Relaxed structures from a DFT study of these cases:
- Nb in place of one Al atom in the top plane of the Al(111) surface
- Nb in place of one Al atom 2.4 Å below the Al(111) surface
- Nb in place of one Al atom 4.7 Å below the Al(111) surface

They can include metastable forms, forms that only their symmetry keeps from distorting, and reference structures, such as a clean host or a free molecule. Many lattices were held, and may come from another functional. Learned potentials proposed many of the starting structures, and made any amorphous part.

A slab (41 Al and 1 Nb atoms), relaxed in rev-vdW-DF2 with the first 14 atoms held:
42
Lattice="7.553 0 0 -3.7765 6.5411 0 0 0 25.2" pbc="T T F"
Al 4.316 0.623 5.5
Al -0.54 1.557 5.5
Al 2.158 2.492 5.5
Al 4.856 3.426 5.5
Al 0 4.361 5.5
Al 2.697 5.295 5.5
Al -2.158 6.23 5.5
Al 5.935 0.311 7.831
Al 1.079 1.246 7.831
Al 3.776 2.18 7.831
Al -1.079 3.115 7.831
Al 1.618 4.049 7.831
Al 4.316 4.984 7.831
Al -0.54 5.918 7.831
Al 0 0 10.139
Al 2.698 0.935 10.137
Al 5.394 1.869 10.137
Al 0.543 2.802 10.129
Al 3.237 3.737 10.137
Al -1.622 4.67 10.129
Al 1.079 5.61 10.129
Al 4.337 0.62 12.492
Al -0.561 1.575 12.508
Al 2.146 2.474 12.492
Al 4.848 3.444 12.492
Al 0 4.36 12.469
Al 2.693 5.267 12.509
Al -2.131 6.238 12.508
Al 5.95 0.31 14.844
Al 1.072 1.232 14.843
Al -1.114 3.147 14.841
Al 1.608 4 14.841
Al 4.31 4.995 14.843
Al -0.492 5.931 14.841
Al 3.777 2.179 14.87
Nb -3.776 6.539 17.027
Al 2.654 0.923 17.237
Al 5.426 1.833 17.237
Al 0.516 2.785 17.227
Al 3.252 3.78 17.236
Al -1.62 4.7 17.227
Al 1.106 5.592 17.227

A slab (41 Al and 1 Nb atoms), relaxed in rev-vdW-DF2 with the first 14 atoms held:
42
Lattice="7.553 0 0 -3.7765 6.5411 0 0 0 25.2" pbc="T T F"
Al 4.316 0.623 5.5
Al -0.54 1.557 5.5
Al 2.158 2.492 5.5
Al 4.856 3.426 5.5
Al 0 4.361 5.5
Al 2.697 5.295 5.5
Al -2.158 6.23 5.5
Al 5.935 0.311 7.831
Al 1.079 1.246 7.831
Al 3.776 2.18 7.831
Al -1.079 3.115 7.831
Al 1.618 4.049 7.831
Al 4.316 4.984 7.831
Al -0.54 5.918 7.831
Al 2.691 0.939 10.108
Al 5.395 1.871 10.095
Al -1.615 4.679 10.109
Al 3.777 6.536 10.106
Al 0.538 2.796 10.154
Al 3.245 3.742 10.154
Al 1.069 5.617 10.156
Al 4.267 0.693 12.455
Al -0.571 1.491 12.454
Al 2.109 2.498 12.534
Al 4.932 3.442 12.454
Al 0.019 4.407 12.535
Al 2.721 5.265 12.533
Al -2.158 6.238 12.517
Al 5.922 0.3 14.813
Al 3.765 2.21 14.813
Al -1.056 3.125 14.81
Al 1.072 1.263 14.886
Nb 1.618 4.058 14.878
Al 4.311 4.986 14.886
Al -0.529 5.929 14.886
Al 5.396 1.882 17.178
Al -0.012 0.042 17.3
Al 2.732 0.942 17.297
Al 0.55 2.843 17.296
Al 3.208 3.744 17.295
Al -1.638 4.659 17.297
Al 1.099 5.596 17.298

A slab (41 Al and 1 Nb atoms), relaxed in rev-vdW-DF2 with the first 14 atoms held:
42
Lattice="7.553 0 0 -3.7765 6.5411 0 0 0 25.2" pbc="T T F"
Al 4.316 0.623 5.5
Al -0.54 1.557 5.5
Al 2.158 2.492 5.5
Al 4.856 3.426 5.5
Al 0 4.361 5.5
Al 2.697 5.295 5.5
Al -2.158 6.23 5.5
Al 5.935 0.311 7.831
Al 1.079 1.246 7.831
Al 3.776 2.18 7.831
Al -1.079 3.115 7.831
Al 1.618 4.049 7.831
Al 4.316 4.984 7.831
Al -0.54 5.918 7.831
Al 2.722 0.952 10.132
Al 5.398 1.84 10.133
Al 0.539 2.804 10.131
Al 3.212 3.784 10.082
Al -1.65 4.629 10.082
Al 1.05 5.619 10.133
Al -3.726 6.539 10.081
Nb 4.313 0.625 12.473
Al -0.548 1.555 12.505
Al 2.163 2.492 12.504
Al 4.864 3.42 12.458
Al -0.002 4.37 12.505
Al 2.684 5.294 12.457
Al -2.159 6.245 12.458
Al 5.89 0.286 14.783
Al 1.009 1.244 14.831
Al 3.815 2.162 14.783
Al -1.053 3.179 14.83
Al 1.652 3.996 14.83
Al 4.311 4.986 14.772
Al -0.548 5.968 14.782
Al 2.679 0.921 17.187
Al 5.384 1.884 17.187
Al 0.535 2.804 17.184
Al 3.255 3.714 17.181
Al -1.623 4.704 17.179
Al 1.083 5.604 17.184
Al 3.733 6.528 17.179
